Computed values

Calculations on BaV3O8 (10-1) [P21/m] with r²SCAN+U yield an E_ads(H2O) on a metal or metalloid ion of -0.81 eV, an E_ads(CO) on a metal or metalloid ion of -0.27 eV and an E_ads(CO) − E_ads(H2O) on a metal or metalloid ion of 0.54 eV.
Calculations on the (20-1) surface of Ba3Mo2O8 [C2] with r²SCAN+U yield an E_ads(H2O) on a metal or metalloid ion of -0.88 eV, an E_ads(CO) on a metal or metalloid ion of -0.32 eV and an E_ads(CO) − E_ads(H2O) on a metal or metalloid ion of 0.56 eV.